cubic BN, substitutional silicon impurity at the boron site adjacent to hydrogen in an interstitial position, charge +1, spin 1/2, about C3v symmetry, nucleus: B with 4 N at 1.53 to 1.60 Å and 1 H at 1.60 Å, 1.6 Å from the atom with the most spin, mean of 3 alike by HSE06 hybrid DFT (remark: this charge is never the stable one; in a test radical the isotropic part was over 25% off the all-electron value) → isotropic hyperfine parameter a for ¹¹B 12.6 MHz, b(¹¹B) (A∥ = a + 2b) 1.71 MHz